r2SCAN predicts that InZn2Mg2NS4 in Pca21, orthorhombic has a shear modulus of 31 GPa and a Young's modulus of 82 GPa.

r2SCAN gives Zr5Te4 in I4/m a shear modulus of 35 GPa and a Young's modulus of 90 GPa.